DFT results

Sc3AlGe (Pm-3m)
functional: LDA
remark: without LO-TO splitting
maximum zone-center phonon frequency (no LO-TO splitting): 395 cm-1

Mg4TiSiO8 (P3m1)
functional: rigid-ion Morse (force field)
remark: without LO-TO splitting
maximum zone-center phonon frequency (no LO-TO splitting): 880 cm-1